Computed values

According to PBEsol on r2SCAN+rVV10 geometries, a wurtzite Al0.67Sc0.33N(0001) thin-film capacitor with its top and bottom Pt(111) electrodes shorted together (8 cation planes thick, ordered alloy with zigzag chains of the rarer cation, fcc Pt strained to fit the film, abrupt single-domain model, with 2/3 N added for each outermost cation at its top interface) (remark: not checked against measurements; an electrode reconstructed; such voltages were far off in lab checks, mostly with the wrong sign) has a built-in voltage (top electron barrier minus bottom, at zero displacement field) of 0.28 V.
At the RPBE on r2SCAN+rVV10 geometries level, a shorted SrRuO3(001)/PbTiO3(001)/SrRuO3(001) MFM stack (tetragonal P4mm ferroelectric, SrO electrode termination) (17 cation planes thick, ending in TiO2, cubic perovskite SrRuO3 strained to fit the film, abrupt single-domain model, with Zr in place of all the outermost cations at its top interface) (remark: not checked against measurements; sensitive to spin; a band edge is near the Fermi level in r2SCAN+rVV10, so carriers may spill into the film; carriers spilled into the film in r2SCAN+rVV10, so barriers and fields reflect a pinned band edge, not the interface; such voltages were far off in lab checks, mostly with the wrong sign) shows a built-in voltage (top electron barrier minus bottom, at zero displacement field) of -0.19 V.
At the LDA on r2SCAN+rVV10 geometries level, a shorted capacitor of polar (Pca21) Hf0.5Zr0.5O2 (001) between Mo(110) electrodes (8 cation planes thick, ordered alloy, bcc Mo strained to fit the film, abrupt single-domain model, polarization counted from cubic fluorite, with 1/6 O removed for each outermost cation at its top interface) (remark: not checked against measurements; such voltages were far off in lab checks, mostly with the wrong sign) shows a built-in voltage (top electron barrier minus bottom, at zero displacement field) of 0.06 V.
At the LDA on r2SCAN+rVV10 geometries level, a shorted capacitor of polar (Pca21) Hf0.5Zr0.5O2 (111) between Ru(0001) electrodes (6 cation planes thick, ordered alloy, hcp Ru strained to fit the film, abrupt single-domain model, polarization counted from cubic fluorite, with 1/4 O removed for each outermost cation at its top interface) (remark: not checked against measurements; such voltages were far off in lab checks, mostly with the wrong sign) shows a built-in voltage (top electron barrier minus bottom, at zero displacement field) of -0.13 V.
At the TASK on r2SCAN+rVV10 geometries level, a shorted capacitor of wurtzite Al0.67Sc0.33N (0001) on Pt(111) and under Al(111) (8 cation planes thick, ordered alloy with zigzag chains of the rarer cation, fcc Pt and fcc Al strained to fit the film, abrupt single-domain model) (remark: not checked against measurements; an electrode reconstructed; such voltages were far off in lab checks, mostly with the wrong sign) shows a built-in voltage (top electron barrier minus bottom, at zero displacement field) of -1.05 V.
According to TASK on r2SCAN+rVV10 geometries, a shorted capacitor of tetragonal (P4mm) BaTiO3 (001) between TiC(001) electrodes (16 cation planes thick, ending in TiO2 below and BaO above, rock-salt TiC strained to fit the film, abrupt single-domain model) (remark: not checked against measurements; the electrode is strained by up to 8.2%; sensitive to the k-mesh; carriers spilled into the film in r2SCAN+rVV10, so barriers and fields reflect a pinned band edge, not the interface; such voltages were far off in lab checks, mostly with the wrong sign) has a built-in voltage (top electron barrier minus bottom, at zero displacement field) of -0.24 V.
According to TASK on r2SCAN+rVV10 geometries, a shorted capacitor of polar (Pca21) Hf0.5Zr0.5O2 (001) between W(110) electrodes (8 cation planes thick, ordered alloy, bcc W strained to fit the film, abrupt single-domain model, polarization counted from cubic fluorite, with 1/6 O removed for each outermost cation at its top interface) (remark: not checked against measurements; such voltages were far off in lab checks, mostly with the wrong sign) has a built-in voltage (top electron barrier minus bottom, at zero displacement field) of -0.10 V.
According to RPBE on r2SCAN+rVV10 geometries, a shorted capacitor of tetragonal (P4mm) BaTiO3 (001) between RuO2-ended SrRuO3(001) electrodes (17 cation planes thick, ending in BaO, cubic perovskite SrRuO3 strained to fit the film, abrupt single-domain model, with Sr in place of all the outermost cations at its top interface) (remark: not checked against measurements; sensitive to spin; a band edge may be pinned at the Fermi level; such voltages were far off in lab checks, mostly with the wrong sign) has a built-in voltage (top electron barrier minus bottom, at zero displacement field) of 0.05 V.